First-principles data

r²SCAN run on CuAu-I ordered InGaAs2, cadmium incorporated on the gallium sublattice, 1 out of 8 finished: calculated widest band gap in the vicinity of the Fermi level = 0.313 eV, calculated gap between the highest occupied and lowest unoccupied levels = 0.000 eV; vs observed: Ga0.5In0.5As (alloy, F-43m): band gap = 0.72 eV (polycrystal, 300 K, direct, n = 5e16 to 2.5e18 cm-3, photoconductivity)
r²SCAN run on In2GaN3 (space group No. 156), neutral indium self-interstitial, simulation box of 36 atoms (remark: doubtful: the moment doesn't fit the electron count, so bands are partly filled on this k-mesh) finished: calculated widest band gap in the vicinity of the Fermi level = 0.275 eV, calculated gap between the highest occupied and lowest unoccupied levels = 0.000 eV